DFT results

Ta2CoSi2(3 1 -1) surface (C2/m) | DFT (r2SCAN) | F adsorption energy (r2SCAN) -1.937 eV
Hf6C5O (C2/m) | DFT (r2SCAN) | F adsorption energy (r2SCAN) -2.041 eV
ScZrMnCo3(11-23) surface (R3m) | DFT (r2SCAN) | F adsorption energy (r2SCAN) -2.801 eV
Hf2AuAl3(10-11) surface (R-3m) | DFT (r2SCAN) | F adsorption energy (r2SCAN) -2.504 eV
Er2Ni2In(0 1 0) surface (Cmmm) | DFT (r2SCAN) | F adsorption energy (r2SCAN) -2.723 eV
ThFe2Si2(0 0 1) surface (I4/mmm) | DFT (r2SCAN) | F adsorption energy (r2SCAN) -2.578 eV
FeCo4Ni7(0 0 1) surface (P-1) | DFT (r2SCAN) | F adsorption energy (r2SCAN) -0.703 eV
HfTiSb(2 1 0) surface (Pnma) | DFT (r2SCAN) | F adsorption energy (r2SCAN) -2.579 eV
YMg8Cu4 (I4/mmm) | DFT (r2SCAN) | F adsorption energy (r2SCAN) -2.743 eV
Fe2Al(0 1 0) surface (C2/m), slab: large | DFT (r2SCAN) | F adsorption energy (r2SCAN) -1.195 eV
SrCu4Ga2(0 0 1) surface (I4/mmm), slab: large | DFT (r2SCAN) | F adsorption energy (r2SCAN) -1.481 eV
TaRh2Pd(1 1 2) surface (I4/mmm), slab: large | DFT (r2SCAN) | F adsorption energy (r2SCAN) -1.639 eV
MnAl5(11-20) surface (P-62m), slab: large | DFT (r2SCAN) | F adsorption energy (r2SCAN) -1.748 eV
Ta3W13(1 1 0) surface (Pm-3m), slab: large | DFT (r2SCAN) | F adsorption energy (r2SCAN) -1.539 eV
Hf5Sb9(0 0 1) surface (P4/n) | DFT (r2SCAN) | F adsorption energy (r2SCAN) -1.005 eV
Zr4CuO2 (Cmcm), (010) surface, slab: large | DFT (r2SCAN) | F adsorption energy (r2SCAN) -3.316 eV